We ran DFT-r2SCAN on Sr2Rh2CuGe3 (Amm2) and found that its volume-specific absorption cross-section σ_abs/V of a small sphere in H₂O (400–700 nm) is 21 μm²/μm³ and its volume-specific absorption cross-section σ_abs/V of a small sphere in H₂O (700–1350 nm) is 5.5 μm²/μm³.

We ran DFT-HSE06 on ordered AgI0.8Cl0.2 (R3m) and found that its theoretical electronic band gap is 2.21 eV.

We ran DFT-r2SCAN on Sr6Rh2Pd (P-31m) and found that its width of the hyperbolic frequency range is 0.00 eV and its avg. Im ε_inter for λ from 800 to 2500 nm is 24.

When Mg3Cu4Ge4 (Immm) is calculated with DFT-r2SCAN, the number of 3d electrons per copper atom in filled states is 9.7, the DOS-weighted average of E − E_F over occupied Cu 3d states is -3.56 eV, the number of 4s electrons per germanium atom in filled states is 1.6, the DOS-weighted average of E − E_F over occupied Ge 4s states is -8.89 eV, the number of 4p electrons per germanium atom in filled states is 3.7 and the DOS-weighted average of E − E_F over occupied Ge 4p states is -3.31 eV.